Computed values

compound  space group  theory  result
Cs3Ag2BaBr9  P-3m1  r2SCAN+rVV10  nearest neighbours (Ag–Br) 2.69 Å; nearest neighbours (Ba–Br) 3.08 Å; nearest neighbours (Cs–Br) 3.83 Å
Sb4As3Se  Pm  r2SCAN+rVV10  nearest neighbours (Sb–As) 2.70 Å; nearest neighbours (Sb–Se) 2.75 Å
Nb4SiC3 MAX phase  -  r2SCAN  nearest neighbours (Nb–C) 2.19 Å; nearest neighbours (Nb–Si) 2.67 Å
Sc5Co2Te  I4/mcm  r2SCAN  nearest neighbours (Sc–Co) 2.66 Å; nearest neighbours (Sc–Te) 3.04 Å